{"formula": "(101)-oriented α-cristobalite SiO2 with a single-silanol surface concentration of 4.9 × 10¹⁴ cm⁻²", "case": "surface O atom (bonded to Si, and to Mn of the adsorbate; accepting an H bond from O; 0.4 Å below the adsorbate-free surface's top heavy atom) beside the adsorbed product of the step O-H* + MnCp2 → O-Mn(C5H5)* + CpH, surface concentration Γ = 0.61 nm⁻²", "xc": "r2SCAN on r2SCAN+rVV10 geometries", "remark": "the product may have lower forms", "Bader charge of O (ground state) [e]": -1.52, "Bader charge of O (with the core hole, counting its charge) [e]": -0.87}
{"formula": "hydroxylated monoclinic HfO2 (-111) facet with 2.3 terminal OH and 2.3 μ-OH groups per nm²", "case": "N atom (bonded to 2 C and Al, and to Hf of the surface; one of 2 alike) of intact adsorbed Al(NMe2)3, surface concentration Γ = 0.76 nm⁻²", "xc": "r2SCAN ΔSCF on r2SCAN+rVV10 geometries", "remark": "not checked against measurements", "core-level N 1s binding-energy shift (relative to N bonded to 2 C and Al in gaseous Al(NMe2)3) [eV]": -0.49, "initial-state part of the N 1s shift (relative to N bonded to 2 C and Al in gaseous Al(NMe2)3) [eV]": 0.78, "final-state (screening) part of the N 1s shift (relative to N bonded to 2 C and Al in gaseous Al(NMe2)3) [eV]": -1.27}
{"formula": "cleavage of Si2H6* into SiH3SiH2* and H* on the (10-15) face of ruthenium predosed with 2.4 Me-amd per square nanometre", "case": "1.69 nm² cell, Me-amd: N,N'-dimethylacetamidinate", "xc": "harmonic transition-state theory on rev-vdW-DF2", "remark": "this method missed its lab check on clean surfaces' barriers; an adsorbate has partly split; an adsorbed state may be short-lived; it may split as it lands", "log10 of the forward rate constant in s⁻¹ (200 °C)": 13.0, "log10 of the forward rate constant in s⁻¹ (300 °C)": 13.1, "log10 of the forward rate constant in s⁻¹ (400 °C)": 13.1}
{"formula": "corundum (aluminum(III) oxide)", "case": "H interstitial next to Zn substituting for Al (H_i–Zn_Al), charge +2, spin 1, about C1 symmetry, nucleus: Zn with 3 O at 1.86 to 1.89 Å, part of the defect, 3.12 Å from the atom with the most spin", "xc": "PBEsol on HSE06 geometries", "quadrupole coupling eQVzz/h of ⁶⁷Zn [MHz]": 44.9, "net spin on the atom (in its Voronoi cell) [electrons]": 0.004}
{"formula": "AlSb", "sg": "F-43m", "case": "interstitial Zn at the Sb core of the 30° Shockley partial, Burgers vector 1/6⟨112⟩, line along ⟨110⟩, glide plane (111), core structure: glide set, with its core atoms paired along the line, one defect per 17.5 Å of line", "xc": "HSE06 on r2SCAN geometries", "remark": "the same calculation in r2SCAN missed its lab check in Si", "binding energy to the dislocation (positive if they attract, charge 0) [eV]": 1.44}
{"formula": "CH3O(ad) on a Rh(111) slab preloaded with 1.9 C5H4Et groups per nm²", "case": "A = 1.57 nm²", "xc": "optB88-vdW//rev-vdW-DF2", "remark": "the same calculation in rev-vdW-DF2 missed its lab check on clean surfaces; the clean surface's cell may differ in width", "change in adsorption energy from the clean surface (positive if weaker) [eV]": 0.12}
{"formula": "Si(100)-(2×1), with one NH2 and one H on each dimer, and every NH2 on the same side of the row", "case": "C atom (in C5H2F6O2; bonded to 3 F and C; one of 2 alike) of reacted hexafluoroacetylacetone (enol) (inserted into a surface Si-Si bond), coverage 0.85 per nm²", "xc": "HSE06 ΔSCF on r2SCAN+rVV10 geometries", "remark": "its lab check passed, but had no case like this; other products may be lower; less sure, as electrons probably drifted into a level that the hole pulls down", "core-level C 1s binding energy (from the vacuum level of the adsorbate-free surface, calibrated to one measured line) [eV]": 297.09}
{"formula": "(10-10) surface of AlN with one NH2 group on each outermost aluminum atom and one hydrogen atom on each outermost nitrogen atom", "case": "reaction N-H* + N-Ti(NH2)3* → (N)2Ti(NH2)2* + NH3 (condensation; following N-H* + TiCl4 → N-TiCl3* + HCl and then N-TiCl3* + NH3 → N-TiCl2(NH2)* + HCl and then N-TiCl2(NH2)* + NH3 → N-TiCl(NH2)2* + HCl and then N-TiCl(NH2)2* + NH3 → N-Ti(NH2)3* + HCl; the grafted Ti is bonded to one NH and one NH2 of the surface), simulation cell of area 0.93 nm²", "xc": "r2SCAN+rVV10", "highest occupied level of the slab (before the step, relative to vacuum) [eV]": -5.32, "lowest unoccupied level of the slab (before the step, relative to vacuum) [eV]": -1.61, "change in the cell's outward dipole (at the transition state, from the surface before the step) [e Å]": 0.12}
{"formula": "HF/SnO2(110) (rutile, 4.7 molecules nm⁻² adsorbed on the clean surface)", "case": "removal of one surface atom as SnF4(g), cell area 1.29 nm²", "xc": "HSE06//r2SCAN+rVV10", "remark": "not checked against measurements; an upper bound; sensitive to the slab's thickness", "removal energy (at the easiest site found, with any ligands taken from the surface) [eV]": 6.80}
{"formula": "sinoite (disilicon dinitride oxide)", "case": "Fe substituting for Si (Fe_Si), total magnetization (μB): 4 for q = 0, 5 for q = -1", "xc": "HISS", "remark": "such values missed their lab check", "relaxation energy (charge 0, from the geometry of charge -1) [eV]": 0.88, "Huang Rhys factor (charge 0, from the geometry of charge -1)": 11, "effective phonon energy (charge 0, along the 0/-1 configuration coordinate) [meV]": 66, "relaxation energy (charge -1, from the geometry of charge 0) [eV]": 1.00, "Huang Rhys factor (charge -1, from the geometry of charge 0)": 12, "effective phonon energy (charge -1, along the 0/-1 configuration coordinate) [meV]": 75}
{"formula": "H_i near the a-Y2O3/a-SiO2 interface", "case": "3.7 Å from interface 1 in a-Y2O3, bonded to 1 O for q = +1 and to 3 Y for q = -1", "xc": "HISS", "remark": "one site in one model; includes a wider rearrangement of the stack; the H stays a proton, with its electrons on the stack's own atoms; its depth differs with its charge; the same calculation in HSE06 missed its lab check", "effective correlation energy U (charge 0) [eV]": -2.99}
{"formula": "CH3CH* → CH2CH* + H* on the Al-terminated NiAl(100) surface", "xc": "rev-vdW-DF2", "remark": "not checked against measurements", "reaction energy (each species adsorbed separately) [eV]": -0.12}
{"formula": "an O vacancy with added F near the interface of amorphous La2O3 on amorphous SiO2", "case": "0.5 Å into the amorphous La2O3 from interface 1", "xc": "HISS", "remark": "one site in one model; a metastable level in HSE06; includes a wider rearrangement of the stack; the same calculation in HSE06 missed its lab check", "transition level above valence band of amorphous La2O3 (+1/0) [eV]": 5.11, "transition level above valence band of amorphous La2O3 (0/-1) [eV]": 2.84}
{"formula": "Fe_4 cluster on β-Si3N4(10-10) with 4.5 NH2 and 4.5 NH groups per nm²", "case": "lowest-energy isomer identified, without surface reaction", "xc": "r2SCAN+rVV10", "remark": "this method missed its lab check; may include a change of the surface itself; an atom lies within the surface; rests on an intact structure that is metastable against reacting with the surface", "binding energy per atom against isolated adatoms (positive if bound) [eV]": 1.28, "energy to detach one atom as an isolated adatom [eV]": 2.18}
{"formula": "4H-carborundum", "case": "Be substituting for Si next to Al substituting for Si (Be_Si–Al_Si), 4H polytype, charge -1, spin 1, on the hexagonal site of Si and the hexagonal site of Si, about C1 symmetry", "xc": "r2SCAN on HSE06 geometries", "remark": "the ground state is unsure", "net spin on all the Al atoms [electrons]": 0.03, "net spin on all the Be atoms [electrons]": 0.10, "net spin on all the C atoms [electrons]": 1.82, "net spin on all the Si atoms [electrons]": 0.06}
{"formula": "Ta5N6", "sg": "P63/mcm", "case": "interstitial In", "xc": "optB86b-vdW on r2SCAN geometries", "remark": "not checked against measurements; it pushes an atom of Ta off its site", "solution energy (against bulk In) [eV]": 4.76}